## hydrogenated amorphous silicon carbonitride (SiCN:H) with 39% H (modelled as Si36N22C28H54), reaction Si-CH3 + H2 → Si-H + CH4 of one molecule with one Si-CH3 bond, at one 1.85 Å bond picked for a low product, with the attacked Si bonded to 2 N and 2 C, and the leaving C to 3 H and 1 Si at angles of 108°, 110° and 114° to the bond, at the transition state
r2SCAN+rVV10 results
remark: the glass is a bond-switching model; other bonds change too
imaginary vibrational frequency with the remaining glass atoms frozen: 1190 cm^-1
distance between the attacked Si and the leaving C: 2.18 Å
Si–H attack distance (target atom to the attacking atom of the molecule): 1.69 Å
distance between the attacking H of the molecule and the transferred H: 1.08 Å
distance between the leaving-group carbon and the transferring hydrogen: 1.37 Å

## C54 TiSi₂, upper face (010), I parallel to the (010) plane and ⊥ [100], single grain, diffuse surfaces (p = 0), lattice axes ordered a < b < c
r2SCAN + a Boltzmann size-effect model results
remark: not checked against measurements; its bulk resistivity comes from a calculation that missed its lab check
resistivity of a 5 nm wide square wire at 295 K: 35.7 uOhm cm
resistivity of a 10 nm wide square wire at 295 K: 23.5 uOhm cm
resistivity of a 20 nm wide square wire at 295 K: 17.3 uOhm cm

## V_O in the a-Al₂O₃/W(110) stack (two W(110) electrodes, O excess of 6.2 nm⁻²), distance to the outermost electrode plane 1.3 Å, interface 1, neighbours: 1 Al, 3 W, sheet density 8.8×10¹³ cm⁻²
DFT (r2SCAN) results
remark: one site in one model; includes a wider rearrangement of the stack; not checked against measurements
E_form (EF = electrode Fermi level, μ referenced to molecular O₂): 4.29 eV
gettering energy of this site's O into interior interstitial sites of the electrode (negative = favorable): 4.66 eV
energy change on moving this site's O atom to the closer interface (negative if energetically favorable): -0.13 eV

## MnH(CO)⁻ + CO channel of dissociative attachment to MnH(CO)₂ in the gas phase
r2SCAN-D4//ωB97X-D3(BJ) results
remark: not checked against measurements; a ground state's spin is unsure
minimum energy thermochemically required for the reaction at 0 K: 0.25 eV

## the reaction cyclo[CH(O)CHCHCHCHCH]* → cyclo[CCH(O)CHCHCHCH]* + H* on Mo(111)
harmonic transition-state theory on RPBE//rev-vdW-DF2 results
log10(kf/s⁻¹) at 200 °C: 6.0
log10(kf/s⁻¹) at 300 °C: 7.2
log10(kf/s⁻¹) at 400 °C: 8.2
base-10 logarithm of the per-site reverse rate constant in s⁻¹ at 300 °C and unit coverages: 4.5

## gaseous ZrMeF2, name: difluoro(methyl)zirconium
binary-encounter-Bethe (BEB) theory on Hartree-Fock orbitals with an ωB97M-V threshold results
remark: not checked against measurements; Hartree-Fock's electronic state may differ from DFT's
kiz (Maxwellian, Te = 2 eV): 4e-16 m³/s
kiz (Maxwellian, Te = 3 eV): 2.3e-15 m³/s
kiz (Maxwellian, Te = 5 eV): 1.2e-14 m³/s
kiz (Maxwellian, Te = 10 eV): 5.9e-14 m³/s

## NH₂/NH-terminated β-Si₃N₄(0001) with 6.0 NH₂ nm⁻² and 6.0 NH nm⁻², F atom (in F5Mo; bonded to Mo; F-Mo 1.91 Å) of the adsorbed product of the step N-H* + MoF6 → N-MoF5* + HF, coverage = 0.67/nm2
r2SCAN ΔSCF on r2SCAN+rVV10 geometries results
remark: not checked against measurements; the product may have lower forms; less sure, as electrons probably drifted into a level that the hole pulls down
F 1s core-level shift (CLS) from the line of F bound to Mo in gas-phase MoF₆: -6.38 eV
final-state component ΔE_final of the F 1s shift from F bonded to Mo in MoF₆ gas: -1.18 eV

## Cu(111) (clean surface), reaction [C4H9N]H* + RuO4 → [C4H9N]ORuO2(OH)* at a full inhibitor layer of butylamine (bound by BuNH2 → C4H10N* + ½ H2; 6.1 per nm²), 1.48 nm² supercell, gas pressure 10 Pa
transition-state theory on r2SCAN+rVV10 results
remark: not checked against measurements; an unconfirmed saddle; the adsorbed precursor is ionized, so this holds only at about one per cell; with estimated vibrations
base-10 logarithm of the per-site net rate in s⁻¹ at 150 °C, assuming no competing reactions: -4.8
base-10 logarithm of the per-site net rate in s⁻¹ at 250 °C, assuming no competing reactions: -3.8
base-10 logarithm of the per-site net rate in s⁻¹ at 350 °C, assuming no competing reactions: -3.2

## Si₄O₅N₂ in non-crystalline form, reaction Si-O + HF → Si-F + H-O of one molecule with one Si-O bond, saddle-point geometry for one typical bond, originally r(Si–O) = 1.59 Å, θ(Si–O–Si) = 128°, CN(attacked Si) = 4 O, CN(leaving O) = 2 Si
r2SCAN+rVV10 results
remark: a learned potential made the glass; the attacked bond doesn't fully break; a higher saddle may lie on the way
q_Bader(attacked Si): 3.28 e
QTAIM charge of the leaving O atom: -1.58 e
net atomic charge of the molecule's F from Bader analysis: -0.81 e
net atomic charge of the transferred H from Bader analysis: 0.70 e

## bare monoclinic HfO2(-111), ordered monolayer of the thiol C4H10S (R-SH → RS* + H*, R = butyl, H* on a surface anion)
r2SCAN+rVV10 on rev-vdW-DF2 geometries results
remark: this kind of calculation missed its lab check; at one density or more, protons moved, so the layer isn't quite the equation's product
more stable of the coverages 2.29 and 4.58 by energy per molecule: 2.29 molecules/nm²

## free pair of neutral ruthenium and tungsten atoms, lowest-lying state found, classical elastic scattering, repulsive part of the interaction, vs. relative kinetic energy
scalar-relativistic MP2 results
remark: not checked against measurements; less sure, as one determinant describes the pair poorly; far from CCSD(T), as second order isn't enough
diffusion cross-section Q⁽¹⁾ at E = 100 eV: 4.62 Å²

## amorphous SiO2 with 4.1 OH per nm², Cl atom (in ClSi; bonded to Si) of the adsorbed product of the step O-H* + (O)2SiCl2* → (O)3SiCl* + HCl (earlier: SiCl4 binds at O-H and loses Cl as HCl, then the grafted group loses Cl as HCl to another O-H), coverage 0.69 per nm²
r2SCAN+rVV10 results
remark: one small patch, and a learned potential made the glass; the surface is metastable, as it has a lower form; the product may have lower forms
bond length d(Cl-Si): 2.03 Å
height relative to the topmost heavy atom of the surface before adsorption: 1.6 Å

## CH₃Br(ads) on Mo₃Si(110) with Si termination
detailed balance with unit sticking on rev-vdW-DF2 results
remark: this method missed its lab check on binding energies
log10 k_des(200 °C) in s⁻¹: 9.5
log10 k_des(300 °C) in s⁻¹: 10.4
log10 k_des(400 °C) in s⁻¹: 11.0

## polar o-phase (Pca21) ZrO₂ (110) film with 8 layers of metal ions and vacuum on both sides, polar axis along c, 1 NH₃ adsorbed on each surface per 37 Å² cell
one-shot HSE06 on r2SCAN+rVV10 orbitals and geometries results
remark: not checked against measurements; sensitive to the arrangement of H
ionization energy shift with respect to the bare film (referenced to the bulk band edge, average of both faces): 0.01 eV

## reaction Ta(N(CH3)2)2(NH3)* → Ta(N(CH3)2)2(NH2)* + H* on N-terminated ε-TaN(10-11)
optB88-vdW//rev-vdW-DF2 results
remark: this method puts whole depositions too far uphill
reaction energy at infinite separation of the adsorbed species: -1.26 eV

## third transition state in the aqueous cleavage of the Si-O bond of SiF3-OB(OH)3⁻ (a cluster model of borosilicate glass) by HF, 3 further explicit waters, etchant at 1 mol/L, associative path; at this point: Si-O forms
B3LYP-D4/C-PCM results
Si-O bond distance (bond to the leaving group): 1.725 Å
magnitude of the imaginary wavenumber: 82 cm^-1
forming Si–O bond distance: 2.915 Å
angle between the forming bond and the leaving-group bond: 71 °